PET-MAD-S 1.6+D3(BJ) (machine-learned potential) run on Ca2Mg4AsBi3 (Cm) finished: V/N = 28 Å³/atom
PBEsol run on Ni₂SmSi₃ (P6/mmm) finished: density of electronic states g(E) within roughly 0.2 eV on either side of the Fermi level = 1.605 states/eV per atom, spin polarisation near the Fermi level = 78.05 %, maximum local spin moment = 5.336 μ_B